First-principles data

* intermetallic Au3AgSn4 (P2/m): PET-OMat-S (machine-learned potential) heat of formation -0.16 eV per atom